Compound; Space group; System; Theory; Remark; Surface formation energy [J m-2]
TiMo6; Fmmm; (100) surface, 4.7 Å film; MACE-MPA-0 (machine-learned potential); -; 3.05
InAl2P2Sb; P3m1; (11-20) surface, 6.1 Å film; r2SCAN meta-GGA; -; 0.60
MgHg2SeTe2; Cm; (010) surface, 9.0 Å film; PBEsol+D3; doubtful: it includes the strain energy of another functional's geometry; 0.40
PtPd5Cu6; Cmmm; (010) surface, 6.3 Å film; HSE06 hybrid DFT; doubtful: it includes the strain energy of another functional's geometry; 1.43
Mg₂ZnO₃(1 0 0) slab; #36; 9.8 Å thick film; DFT (PBEsol); -; 1.44
TaW₂Mo₂(0001) slab; #166; 4.6 Å thick film; PET-OMAD-S (machine-learned potential); -; 3.17
BaGaAl(1 0 0) slab; #129; 4.4 Å thick film; SCAN+rVV10; doubtful: it includes the strain energy of another functional's geometry; 0.81
CaNiPN(1 0 0) slab; #129; 10.9 Å thick film; PET-OMat-S (machine-learned potential); -; 1.18
Zr₃TiO₈(1 0 0) slab; #65; 10.1 Å thick film; HSE06 hybrid DFT; -; 1.04
SrCa₃Zn₂(1 1 0) slab; #123; 10.5 Å thick film; DFT (PBEsol); -; 0.58
Ni3Sn-type La3Al; P63/mmc; (0001) surface, 5.4 Å film; r2SCAN+SOC; -; 0.82
TaCo₂Ni(0001) slab; #166; 12.3 Å thick film; DFT (PBEsol); -; 3.17
YCuSi; P63/mmc; (11-20) surface, 4.1 Å film; r2SCAN meta-GGA; -; 1.58
NiAuSn₄(1 0 1) slab; #123; 11.2 Å thick film; r2SCAN meta-GGA; -; 0.46
Sr2Zn3O5; Immm; (010) surface, 8.4 Å film; rigid-ion Morse (force field); -; 0.85
Sc₄Ag₂ZnGa(112̄0) slab; #166; 7.1 Å thick film; SOGGA; doubtful: it includes the strain energy of another functional's geometry; 1.44
Ba₂HfS₂Se₂(1 0 0) slab; #139; 7.4 Å thick film; PET-OMat-S (machine-learned potential); -; 0.52
AlB2-type ScZn₂(112̄0) slab; -; 10.7 Å thick film; r2SCAN meta-GGA; -; 1.66
Al₅P₂As₂Sb(112̄0) slab; #160; 6.0 Å thick film; DFT (PBEsol); -; 0.81
BaTeSe(1 0 0) slab; #44; 8.7 Å thick film; HSE06 hybrid DFT; doubtful: it includes the strain energy of another functional's geometry; 0.42
MgSc₃Au₂(1 1 0) slab; #123; 9.7 Å thick film; DFT (PBEsol); -; 1.21
thallium manganese trichloride(0 1 0) slab; #62; 3.8 Å thick film; PET-OMat-S (machine-learned potential); -; 0.05
Mg₅In₆Ga(0 0 1) slab; #71; 6.7 Å thick film; r2SCAN meta-GGA; -; 0.67
BaAg₂Al(101̄0) slab; #194; 4.0 Å thick film; r2SCAN meta-GGA; -; 0.91